First-principles data

Ca0.5Sr1.5CuO3 [Immm], statistically disordered mixed crystal | r2SCAN meta-GGA | site-averaged size of the atomic-sphere spin moment on copper: 0.46 μB
Cu3VTe3Se [R3m], (10-11) surface, ending in half a plane of Cu over 2 Te, from the bulk band edges | HSE06 hybrid DFT | ionization energy: 4.45 eV